Formula, Symmetry, System, Method, Remark, Result
Hf2SSe3, #156, "vanadium replacing hafnium (next to 3 S and 3 Se), sublattice concentration 1/8", r2SCAN+D3(BJ), "doubtful: the moment doesn't fit the electron count, so bands are partly filled on this k-mesh", total spin magnetic moment of the cell 1.248 Bohr magnetons; largest local spin magnetic moment μ_spin 1.488 Bohr magnetons
BaNCOI, Pnma, "As substituting for C, 1 in 8", r2SCAN+rVV10, -, total spin magnetic moment of the cell 1 Bohr magnetons; largest local spin magnetic moment μ_spin 0.353 Bohr magnetons
Mo2Pt4Ni3, C2/m, -, PBEsol, -, ΔE_f -0.27 eV/atom
YRuIn3, Pm-3m, "Co substituting for Ru, 1 in 6", SOGGA, -, density of electronic states g(E) within roughly 0.4 eV on either side of the Fermi level 0.479 states/eV per atom
K3InF4, R3m, -, r2SCAN, -, ΔE_f -2.66 eV/atom
caesium uranate, #139, "niobium replacing uranium, sublattice concentration 1/5", DD-r2SCANH, -, total spin magnetic moment of the cell 1 Bohr magnetons
scandium orthoniobate, #65, -, MS-PBEl, -, average volume per atom 12.1 Å3/atom
MgZnHg2SeTe3, Pmm2, -, MACE-MPA-0 (machine-learned potential), -, polycrystalline shear modulus in the Voigt-Reuss-Hill approximation 14.95 GPa; Young's modulus (Voigt–Reuss–Hill average) 39.55 GPa; highest Gamma-point phonon wavenumber of the calculated cell 245.7 cm^-1; excess enthalpy over a mechanical mixture of Pmm2 MgZn3SeTe3 and Pmm2 MgHg3SeTe3 8.227 meV atom⁻¹; ν_H 0.323; longitudinal sound velocity v_l (polycrystalline) 3.084 km s⁻¹
V5Au, #65, "(100) face, 8.7 Å thin film", PBEsol, -, electron work function 4.90 eV
Sc2Rh4Cu2B, #139, "aluminum replacing boron, sublattice concentration 1/4", HSE06, -, density of electronic states g(E) within roughly 0.4 eV on either side of the Fermi level 0.198 states/eV per atom
HfZr3N4, #123, "(110) face, 11.4 Å thin film", HSE06, doubtful: it includes the strain energy of another functional's geometry, surface formation energy 1.51 J m⁻²
MgInAl, #129, "(100) face, 9.3 Å thin film", PBEsol, -, electron work function 3.94 eV
FeCr2Se4, #12, "(110) face, 13.6 Å thin film", HSE06, doubtful: it includes the strain energy of another functional's geometry, surface formation energy 0.24 J m⁻²
Ge4Zn2O4BrCl3, P1, -, GAM, doubtful: it includes the strain energy of another functional's geometry, excess enthalpy over a mechanical mixture of C2/m Ge2ZnO2Cl2 and C2/m Ge2ZnO2Br2 1.135 meV atom⁻¹
YAg2Al2, #129, "(110) face, 8.5 Å thin film", HSE06, doubtful: it includes the strain energy of another functional's geometry, surface formation energy 1.24 J m⁻²
GaB2As2Sb, #44, -, PBEsol, without LO-TO splitting, ω_max(Γ) 637 cm^-1
rhombohedral KO3I, -, "(11-20) face, 9.2 Å thin film", PBEsol, -, E_vac − E_VBM 6.16 eV
Fe8Ni, #139, -, EAM (force field), without LO-TO splitting, ω_max(Γ) 356 cm^-1
Y5Sc4Rh4, #87, -, PET-MAD-S 1.6 (machine-learned potential), -, lowest q = 0 optical phonon frequency ν_opt (minus sign if imaginary) 49.47 cm^-1
β-cobalt monoaluminide, -, "vanadium replacing cobalt, sublattice concentration 1/16", PBEsol, -, energy of substitution 1.72 eV
ZrCo2Al, #221, -, MACE-MPA-0 (machine-learned potential), -, ΔE_f -0.42 eV/atom
Nb2Zn3Ga, R-3m, "neutral Ga-on-Nb antisite, 24-atom cell", rMS-RPBEl, -, density of electronic states g(E) within roughly 0.4 eV on either side of the Fermi level 0.449 states/eV per atom
Au2In2Bi, #36, -, r2SCAN+SOC, -, density of electronic states g(E) within roughly 0.2 eV on either side of the Fermi level 0.347 states/eV per atom
In7P3As3Sb, #44, -, r2SCAN, -, lattice constant a 4.305 Å; unit-cell edge length b 4.306 Å; c 42.55 Å